Simulation summary

- GaYF6(100) surface in No. 225, F termination above YGaF4: r²SCAN outer atoms move out from slab middle (F) 0.02 Å
- TmWO4Cl in P-1, (111) surface, ending in Tm over O: r²SCAN outer atoms move out from slab middle (Tm) -0.47 Å
- CuGdGe(0001) surface in No. 194, half a plane of Gd termination above CuGe: r²SCAN outer atoms move out from slab middle (Gd) -0.33 Å
- Hf2Sc3Si4(110) surface in No. 92, half a plane of Sc termination above 2 Si: r²SCAN outer atoms move out from slab middle (Sc) -0.08 Å
- FeMnB2(100) surface in No. 11, FeB termination above MnB: r²SCAN outer atoms move out from slab middle (Fe) -0.08 Å, outer atoms move out from slab middle (B) -0.12 Å
- La2AuSn2 in C2/m, (001) surface, ending in Sn over Au: r²SCAN outer atoms move out from slab middle (Sn) -0.28 Å
- Hf3Si2(201) surface in No. 127, Si termination above Hf: r²SCAN outer atoms move out from slab middle (Si) 0.05 Å
- BaMgSi in Pnma, (001) surface, ending in Ba over Si: r²SCAN outer atoms move out from slab middle (Ba) 0.50 Å